DFT results

Calculations on ordered In₀.₅GaAl₀.₅O₃ (110) (#15) (13.0-Å-thick slab) with LDA (VWN) (remark: doubtful: it includes the strain energy of another functional's geometry) yield a γ_surf of 1.22 J/m².
Calculations on MnVZr₂Ge₂ (001) (#115) (7.1-Å-thick slab) with PET-OMat-S (machine-learned potential) yield a γ_surf of 1.51 J/m².
With PBEsol+D3(BJ), we obtain for ordered Hg₀.₆Zn₀.₄Se₀.₄Te₀.₆ (010) (#8) (6.5-Å-thick slab) (remark: doubtful: it includes the strain energy of another functional's geometry) a γ_surf of 0.51 J/m².
With PBEsol, we obtain for FeTi₅N₆ (010) (#12) (8.9-Å-thick slab) (remark: not the ground state) a γ_surf of 2.95 J/m².
Calculations on ordered CuIn₀.₅Al₀.₅Te₂ (100) (#82) (6.1-Å-thick slab) with PET-OMat-S (machine-learned potential) yield a γ_surf of 0.44 J/m².
Calculations on the (110) surface of HfTiMoCo (F-43m) (6.6 Å film) with HSE06 (remark: doubtful: it includes the strain energy of another functional's geometry) yield a γ_surf of 2.63 J/m².
Calculations on the (10-10) surface of Ta2Nb (P-3m1) (16.1 Å film) with LDA (VWN) (remark: doubtful: it includes the strain energy of another functional's geometry) yield a γ_surf of 3.01 J/m².
With SevenNet-l3i5 (machine-learned potential), we obtain for CuAu₂Sr (101̄0) (#166) (3.8-Å-thick slab) a γ_surf of 0.75 J/m².
With PBEsol, we obtain for NiNa₂RbO₂ (100) (#139) (4.6-Å-thick slab) a γ_surf of 0.38 J/m².
Calculations on NiCaAsN (100) (#129) (3.7-Å-thick slab) with rVV10 (remark: doubtful: it includes the strain energy of another functional's geometry) yield a γ_surf of 1.06 J/m².
With PBEsol, we obtain for Al₂GaAs₃ (100) (#31) (4.0-Å-thick slab) a γ_surf of 0.64 J/m².
Calculations on SnCd₃Se₄ (100) (#121) (12.5-Å-thick slab) with HISS (remark: doubtful: it includes the strain energy of another functional's geometry) yield a γ_surf of 0.52 J/m².